Computed values

| Compound | Symmetry | System | lab value | Theory | Result |
|---|---|---|---|---|---|
| Hg2WO4 | C2/c | - | Hg2WO4 (phase not stated): formation enthalpy = -958 kJ/mol (298 K) | r2SCAN+U | formation energy -1.4 eV per atom |
| Cu$_{3}$PSe$_{2}$S$_{2}$ (110) surface | Pmn2$_{1}$ | - | - | r2SCAN+rVV10 | surface energy 0.4 J/m² |
| MgMn$_{5}$O$_{7}$F | R3m | - | - | r2SCAN+U | density 4.46 g/cm³; energy above competing phases 53 meV/atom |
| Bi$_{2}$SeS$_{2}$ | R$\bar{3}$m | temperature: 900, bands: hse06, carriers: holes, doping: 19 | - | perturbation theory (r2SCAN) | electronic permittivity, as AMSET was given it 12.9 |